{"formula": "Hg3 Te8 Zn5", "sg": "Cm, #8", "xc": "r²SCAN", "a [angstrom]": 15.38, "cell length b [angstrom]": 8.881, "cell parameter along the c axis [angstrom]": 7.707}
{"formula": "Ba5 Ca1 Mg4", "sg": "P4/mmm, #123", "case": "In at the Mg position (site 2 of 2), 1 in 16", "xc": "r²SCAN", "a [angstrom]": 4.339, "cell parameter along the c axis [angstrom]": 23.49, "mean dopant–neighbour distance over the 8 closest atoms [angstrom]": 3.677, "relative variation of the volume per atom [%]": -0.528}
{"formula": "As4 Be1 Cd1 Sn2", "sg": "C2, #5", "xc": "r²SCAN", "a [angstrom]": 8.266, "cell length b [angstrom]": 11.78, "cell parameter along the c axis [angstrom]": 5.845, "volumetric mass density [g/cc]": 5.432, "avg. NN distance rNN [angstrom]": 2.421, "mean Sn–neighbor distance (4 nearest neighbors) [angstrom]": 2.630}
{"formula": "Hf3In4", "sg": "P4/mbm", "case": "Y substituting for Hf (10-fold site), 1 in 12", "xc": "r²SCAN", "a [angstrom]": 10.26, "cell parameter along the c axis [angstrom]": 3.126, "mean dopant–neighbour distance over the 10 closest atoms [angstrom]": 3.189, "relative variation of the volume per atom [%]": 1.111}
{"formula": "Co6 Pd1", "sg": "R-3m, #166", "case": "Ni at the Co position (site 1 of 3), 16.7% Ni", "xc": "r²SCAN", "a [angstrom]": 2.538, "cell parameter along the c axis [angstrom]": 43.16, "mean dopant–neighbour distance over the 12 closest atoms [angstrom]": 2.507, "relative variation of the volume per atom [%]": -0.550}
{"formula": "As2 In5 N3", "sg": "R-3m, #166", "xc": "GGA-PBEsol", "a [angstrom]": 3.463, "cell parameter along the c axis [angstrom]": 47.18}
{"formula": "Al5 As6 In1", "sg": "P-4m2, #115", "case": "Ge at the Al position (site 2 of 3), 20% Ge", "xc": "r²SCAN", "a [angstrom]": 4.098, "cell parameter along the c axis [angstrom]": 17.16, "mean dopant–neighbour distance over the 4 closest atoms [angstrom]": 2.496, "relative variation of the volume per atom [%]": 1.263}
{"formula": "RbMnVBr6", "sg": "P312", "xc": "r²SCAN", "a [angstrom]": 6.761, "cell parameter along the c axis [angstrom]": 7.745, "volumetric mass density [g/cc]": 3.633, "avg. NN distance rNN [angstrom]": 2.668, "shortest interatomic distance [angstrom]": 2.558}
{"formula": "Mo4 Nb1 W2", "sg": "Fmmm, #69", "xc": "r²SCAN", "a [angstrom]": 3.172, "cell length b [angstrom]": 4.486, "cell parameter along the c axis [angstrom]": 31.47, "volumetric mass density [g/cc]": 12.52, "avg. NN distance rNN [angstrom]": 2.725, "shortest interatomic distance [angstrom]": 2.715}
{"formula": "Bi1 Sb1 Se5 Sn2", "sg": "Cm, #8", "xc": "r²SCAN", "a [angstrom]": 13.37, "cell length b [angstrom]": 5.911, "cell parameter along the c axis [angstrom]": 9.452, "volumetric mass density [g/cc]": 6.048, "avg. NN distance rNN [angstrom]": 2.761, "lattice parameter β (conventional cell) [degrees]": 134.9}
{"formula": "Al2 Co1 O8 Te1", "sg": "Cmmm, #65", "xc": "r²SCAN", "a [angstrom]": 6.136, "cell length b [angstrom]": 6.355, "cell parameter along the c axis [angstrom]": 5.802, "volumetric mass density [g/cc]": 5.409, "avg. NN distance rNN [angstrom]": 1.876, "shortest interatomic distance [angstrom]": 1.837}
{"formula": "Cd3 Mg3 Se4 Te2", "sg": "P3m1, #156", "case": "Bi at the Se position (site 1 of 4), 1 in 16", "xc": "r²SCAN", "a [angstrom]": 4.387, "cell parameter along the c axis [angstrom]": 21.68, "mean dopant–neighbour distance over the 4 closest atoms [angstrom]": 2.836, "relative variation of the volume per atom [%]": 1.149}
{"formula": "O11 Sr1 Ta4", "sg": "P6322, #182", "case": "Pd at the Ta position (site 1 of 2), 1 in 8", "xc": "r²SCAN", "a [angstrom]": 6.248, "cell parameter along the c axis [angstrom]": 12.30, "mean dopant–neighbour distance over the 6 closest atoms [angstrom]": 1.966, "relative variation of the volume per atom [%]": -0.944}
{"formula": "O4 Sn1 Sr2", "sg": "P42/ncm, #138", "case": "S at the O position (site 1 of 3), 1 in 16", "xc": "r²SCAN", "a [angstrom]": 5.989, "cell parameter along the c axis [angstrom]": 12.29, "mean dopant–neighbour distance over the 2 closest atoms [angstrom]": 2.399, "relative variation of the volume per atom [%]": 5.735}
{"formula": "Nb8Fe2PdSb4", "sg": "C2", "case": "Ti substituting for Nb, 1 in 16", "xc": "r²SCAN", "a [angstrom]": 11.61, "cell length b [angstrom]": 10.54, "cell parameter along the c axis [angstrom]": 4.922, "mean dopant–neighbour distance over the 2 closest atoms [angstrom]": 2.540, "relative variation of the volume per atom [%]": -0.173}
{"formula": "Al1 Nb5", "sg": "C2/m, #12", "xc": "r²SCAN", "a [angstrom]": 4.495, "cell length b [angstrom]": 13.68, "cell parameter along the c axis [angstrom]": 3.444}
{"formula": "Ca4Au3Zn", "sg": "Pmm2", "xc": "r²SCAN", "a [angstrom]": 4.066, "cell length b [angstrom]": 4.480, "cell parameter along the c axis [angstrom]": 11.17, "volumetric mass density [g/cc]": 6.665, "avg. NN distance rNN [angstrom]": 2.931, "mean Au–neighbor distance (2 nearest neighbors) [angstrom]": 2.820}
{"formula": "La2 Mg1 O4", "sg": "Cmce, #64", "case": "Ga at the Mg position, 1 in 4", "xc": "r²SCAN", "a [angstrom]": 5.475, "cell length b [angstrom]": 12.62, "cell parameter along the c axis [angstrom]": 5.476, "mean dopant–neighbour distance over the 4 closest atoms [angstrom]": 1.897, "relative variation of the volume per atom [%]": -1.719}
{"formula": "A15 Mo3Al", "sg": "Pm-3n, #223", "case": "In at the Al position, 25% In", "xc": "r²SCAN", "a [angstrom]": 4.984, "mean dopant–neighbour distance over the 12 closest atoms [angstrom]": 2.827, "relative variation of the volume per atom [%]": 2.274}
{"formula": "Ni1 P2 Zr1", "sg": "P4/nmm, #129", "case": "B at the P position (8-fold site), 1 in 16", "xc": "r²SCAN", "a [angstrom]": 3.566, "cell parameter along the c axis [angstrom]": 8.971, "mean dopant–neighbour distance over the 8 closest atoms [angstrom]": 2.532, "relative variation of the volume per atom [%]": -1.328}
{"formula": "As5 Ga4 In2 P1", "sg": "Cm, #8", "case": "Sn at the In position (next to 2 As and 2 P), 1 in 6", "xc": "r²SCAN", "a [angstrom]": 13.56, "cell length b [angstrom]": 4.085, "cell parameter along the c axis [angstrom]": 11.64, "mean dopant–neighbour distance over the 4 closest atoms [angstrom]": 2.633, "relative variation of the volume per atom [%]": 0.965}
{"formula": "fluorite-type PtAl2", "xc": "r²SCAN", "a [angstrom]": 5.904, "measured": "a = 5.92 Å (cF12)"}
{"formula": "cubic BaZrO3", "sg": "Pm-3m, #221", "xc": "GGA-PBEsol", "a [angstrom]": 4.181, "measured": "a = 4.195 Å (cubic perovskite, powder, undoped, XRD Rietveld refinement)"}
{"formula": "CaBe2Ge2-type SrPd2Sb2", "xc": "r²SCAN", "a [angstrom]": 4.676, "cell parameter along the c axis [angstrom]": 10.73, "volumetric mass density [g/cc]": 7.699, "avg. NN distance rNN [angstrom]": 2.838, "shortest interatomic distance [angstrom]": 2.647, "measured": "a = 4.653, c = 10.629 Å (CaBe2Ge2 type, polycrystal, 298 K, 1.4 K superconducting phase (LSP), powder XRD)"}